{"formula": "monoclinic MgZn4Se4Te", "sg": "Cm, No. 8", "xc": "r2SCAN", "remark": "doubtful", "harmonic average of the effective mass of holes over crystal directions [m₀]": 0.345}
{"formula": "triclinic AuBiW2O8", "sg": "P-1, No. 2", "xc": "PBEsol", "remark": "doubtful", "harmonic average of the effective mass of holes over crystal directions [m₀]": 2.863}
{"formula": "monoclinic Ba3SrHf2Se6S2", "sg": "C2, No. 5", "xc": "PBEsol", "remark": "doubtful", "harmonic average of the effective mass of holes over crystal directions [m₀]": 0.942}
{"formula": "rhombohedral Na2SrGeCl6", "sg": "R3, No. 146", "xc": "PBEsol", "remark": "doubtful", "harmonic average of the effective mass of holes over crystal directions [m₀]": 3.200}
{"formula": "orthorhombic SrAl2Te4", "sg": "Cccm, No. 66", "xc": "r2SCAN+D3(BJ)-ATM", "remark": "doubtful", "harmonic average of the effective mass of holes over crystal directions [m₀]": 0.540}
{"formula": "trigonal LaYCN2O2", "sg": "P3m1, No. 156", "xc": "PBEsol", "remark": "doubtful", "harmonic average of the effective mass of holes over crystal directions [m₀]": 1.863}
{"formula": "monoclinic CsRb2Br3F6", "sg": "C2/m, No. 12", "xc": "PBEsol+D3", "harmonic average of the effective mass of holes over crystal directions [m₀]": 2.901, "maximum zone-centre phonon frequency ω_max of the modelled cell [cm-1]": 460.8, "energy relative to the composition-weighted average of RbBrF2 and CsBrF2 in their R-3m forms [meV atom⁻¹]": 0.384}
{"formula": "trigonal RbLiGeF6", "sg": "P312, No. 149", "xc": "TASK", "remark": "doubtful", "harmonic average of the effective mass of holes over crystal directions [m₀]": 7.954}
{"formula": "monoclinic Pb2ZnSe3", "sg": "Cc, No. 9", "xc": "LDA", "harmonic average of the effective mass of holes over crystal directions [m₀]": 0.547}
{"formula": "triclinic Sn2Ta3SbO12", "sg": "P1, No. 1", "xc": "vdW-DF-cx", "harmonic average of the effective mass of holes over crystal directions [m₀]": 1.317}
{"formula": "cubic CsKTa2O6", "sg": "Fm-3m, No. 225", "xc": "BLYP", "remark": "doubtful", "harmonic average of the effective mass of holes over crystal directions [m₀]": 1.433}
{"formula": "monoclinic BeZn3At8", "sg": "C2, No. 5", "xc": "optB86b-vdW", "harmonic average of the effective mass of holes over crystal directions [m₀]": 0.483}